First-principles data

## Cs2SrGeO4 in P21/c
r²SCAN results
energy of formation: -2.22 eV per atom

## rock-salt HgSe in Fm-3m
r²SCAN results
energy of formation: -0.11 eV per atom
experiment: HgSe (sphalerite, F-43m): formation enthalpy -58.6 kJ/mol

## HfZr5N5 in C2/m
r²SCAN results
energy of formation: -1.80 eV per atom

## Li2TeO4 in P4122
r²SCAN results
energy of formation: -1.68 eV per atom

## ZnAs2 in C2221
r²SCAN results
energy of formation: -0.18 eV per atom
experiment: ZnAs2 (P21/c): formation enthalpy -10 kcal/mol (298 K)

## Ca3InO in Pm-3m
r²SCAN results
energy of formation: -1.58 eV per atom

## Li2CaO in P4/nmm
r²SCAN results
energy of formation: -1.58 eV per atom

## Zn4B6O13 in I-43m
GGA-PBEsol results
energy of formation: -2.19 eV per atom